β-sodium gallate, neutral missing oxygen atom (VO), O-rich by HSE => defect formation energy 4.40 eV
Mg2HgTe3 (Cc), neutral Mg vacancy, Mg-rich by r2SCAN+rVV10 => defect formation energy 3.71 eV
Zr3O3N2 (Cmcm, #63), neutral missing nitrogen atom (VN), N-rich by r²SCAN => defect formation energy 4.58 eV
Na4SiO4 (sodium orthosilicate) (P-1, #2), neutral missing silicon atom (VSi), Si-rich by r2SCAN+rVV10 => defect formation energy 13.99 eV
half-Heusler MgPtSb (F-43m), neutral Mg vacancy, Mg-rich by r²SCAN => defect formation energy 2.36 eV
Cd3Se2S (Cc, #9), neutral missing selenium atom (VSe), Se-rich by r2SCAN+rVV10 => defect formation energy 2.90 eV
Tl2ZnGeTe4 (I-42m, #121), neutral missing tellurium atom (VTe), Te-rich by r2SCAN+rVV10 => defect formation energy 1.35 eV
LaTa7O19 (lanthanum heptatantalate) (P-6c2, #188), neutral missing oxygen atom (VO), O-rich by r²SCAN => defect formation energy 4.71 eV
Mg3Ga2Se6 (C2, #5), neutral missing magnesium atom (VMg), Mg-rich by r2SCAN+rVV10 => defect formation energy 4.64 eV
NaBeMnF5 (P-1, #2), neutral missing manganese atom (VMn), Mn-rich by r2SCAN+U => defect formation energy 5.02 eV
Y2SiTe (R-3m, #166), neutral missing tellurium atom (VTe), Te-rich by r²SCAN => defect formation energy 4.07 eV
TiGeO4 (Cmcm, #63), neutral missing oxygen atom (VO), O-rich by r²SCAN => defect formation energy 3.01 eV
K2Hg3Ge2Se8 (Aea2, #41), neutral missing selenium atom (VSe), Se-rich by r2SCAN+rVV10 => defect formation energy 1.30 eV
Ag2MgSiS4 (I-42m, #121), neutral missing sulfur atom (VS), S-rich by HSE06+D3 => defect formation energy 2.75 eV
α-zinc orthovanadate, neutral missing oxygen atom (Va_{O}), O-rich by r²SCAN => defect formation energy 4.97 eV
Cu3Ag (P4/nmm, #129), neutral missing copper atom (VCu), Cu-rich by r²SCAN => defect formation energy 0.78 eV
Li2TiVO5 (P4/nmm, #129), neutral missing titanium atom (Va_{Ti}), Ti-rich by r2SCAN+U => defect formation energy 7.45 eV
CrCoPt2 (P4/mmm, #123), neutral missing cobalt atom (VCo), Co-rich by r²SCAN => defect formation energy 0.97 eV
TmBiTe3 (P2_1/m, #11), neutral missing tellurium atom (VTe), Te-rich by r2SCAN+D4 => defect formation energy 2.21 eV
Mg4Te3S (Pmm2, #25), neutral missing magnesium atom (VMg), Mg-rich by r2SCAN+rVV10 => defect formation energy 4.23 eV
Ca2PtN2 (Immm, #71), neutral missing calcium atom (VCa), Ca-rich by r²SCAN => defect formation energy 2.63 eV
inverse trirutile Cr2WO6 (P42/mnm), neutral W vacancy, W-rich by r2SCAN+U => defect formation energy 11.51 eV
AgCdInS3 (Pna2_1, #33), neutral missing indium atom (VIn), In-rich by r²SCAN => defect formation energy 4.62 eV
Cu2CdSnTeSe3 (Cm, #8), neutral missing copper atom (VCu), Cu-rich by r2SCAN+rVV10 => defect formation energy 0.37 eV
Mg2HgZnS4 (I-42m, #121), neutral missing zinc atom (VZn), Zn-rich by r²SCAN => defect formation energy 4.24 eV
Ag2PbGeS4 (Ama2), neutral Ag vacancy, Ag-rich by r²SCAN => defect formation energy 0.62 eV
CsEr2Ag3Te5 (Cmcm, #63), neutral missing tellurium atom (VTe), Te-rich by r2SCAN+rVV10 => defect formation energy 2.09 eV
Ca3Ag8 (Im-3m, #229), neutral missing calcium atom (VCa), Ca-rich by r²SCAN => defect formation energy 1.87 eV
ZrSnTe4 (Cmc2_1, #36), neutral missing zirconium atom (VZr), Zr-rich by r²SCAN => defect formation energy 4.64 eV
LaWBO6 (P2_1, #4), neutral missing oxygen atom (VO), O-rich by r²SCAN => defect formation energy 5.36 eV
Sn3Te4 (R-3m, #166), neutral missing tellurium atom (VTe), Te-rich by r2SCAN+rVV10 => defect formation energy 1.17 eV
TlAgTe (I4/m, #87), neutral missing silver atom (VAg), Ag-rich by r2SCAN+rVV10 => defect formation energy 0.73 eV